Calculated properties

## PtSSe (space group P-3m1), 2D sheet, 4-layer
r2SCAN+D3(BJ) results
electron affinity: 4.27 eV

## Mg3Ni2In2 (space group R-3m), (10-11) surface, 11.5 Å film
r2SCAN+rVV10 results
remark: doubtful: it includes the strain energy of another functional's geometry
surface energy per unit area: 1.13 J/m²